DFT results

## IrPdNi2Si2 [P4mm]
HSE12 results
computed band gap: 0.0 eV